First-principles data

r²SCAN predicts that Sc3Se2S (Immm, no. 71) has a shear modulus of 50 GPa and a Young's modulus of 126 GPa.
r²SCAN predicts that a HfSbH(11-20) slab (P-6m2, no. 187) has a surface energy of 1.22 J/m2.